Calculated properties

ZrHfN2 (P4/mmm); PW91 (remark: doubtful: it includes the strain energy of another functional's geometry); formation energy from the elements -1.76 eV per atom
MoReSe4 (Cm); PBE+D3(BJ); density 8.457 g/cm^3; mean nearest-neighbour (NN) spacing 2.513 angstrom; a-axis length 12.93 angstrom; unit-cell parameter b 3.233 angstrom; c-axis lattice parameter 5.686 angstrom; β (conventional cell) 98.78 degrees
LaSnRuTiO6 (F-43m); PW91; total magnetic moment per atom 0.09 μB per atom
HfZr2TiS8 (P-42m); DFT (PBE) (remark: doubtful); average electron effective mass 1.35 m0